When monoclinic Na2Ag2ThTe4 [C2/m] is calculated with r2SCAN+rVV10, the distance to the next valence band is 0.43 eV.